First-principles data

| Compound | System | Theory | Remark | ΔEB(Zn 2p) with respect to the pristine-film Zn average [eV] |
|---|---|---|---|---|
| amorphous InGaZnO4 (cooled at 270 K/ps) | Zn atom (neighbours O at 1.88, 1.88 and 2.00 Å; nearest metal Ga at 3.11 Å; 2.64 Å from the defect) at interstitial H (charge +1; as a hydroxyl; nearest metals Zn at 2.6 Å, In at 2.6 Å, In at 2.7 Å, Ga at 3.4 Å and Ga at 3.4 Å) | LAK ΔSCF on r2SCAN geometries | not checked against measurements; a learned potential made the glass; without the cell's charged background, about 0.2 eV higher per unit of positive charge | 0.53 |